Formula	Space group	Case	Theory	Result
ordered PtS0.2Se1.8	P3m1, #156	neutral Se monovacancy (site 9 of 9), 60-atom cell, from the pure elements	rVV10	energy of formation 1.74 eV
RuPdAs(110) surface	F-43m, #216	8.1 Å film	r2SCAN+SOC	electronic DOS in a window of about ±0.2 eV centered on the Fermi energy 0.578 states/eV per atom
BaIrZnIn	R3m, #160	neutral Ba monovacancy, 32-atom cell	r²SCAN	electronic DOS in a window of about ±0.4 eV centered on the Fermi energy 0.551 states/eV per atom
CoPd(0001) surface	R-3m, #166	8.4 Å film	LDA	magnetic moment 1.03 μB/atom